Simulation summary

- monoclinic ScYN₂ (space group #10): PET-OMAD-S (machine-learned potential) shear modulus (Hill average) 132.5 GPa, Young's modulus (Hill average) 316.1 GPa, Poisson's ratio (Hill average) 0.193, longitudinal speed of sound in a polycrystal 8.124 km/s, transverse speed of sound in a polycrystal 5.013 km/s, elastic Debye temperature 704.8 K
- trigonal ordered Rb₀.₅Cs₀.₅ZnP (space group #164): SevenNet-0 (machine-learned potential) shear modulus (Hill average) 15.89 GPa, Young's modulus (Hill average) 40.63 GPa, elastic constant C11 71.78 GPa, elastic constant C12 32.05 GPa, elastic constant C13 11.13 GPa, elastic constant C33 41.21 GPa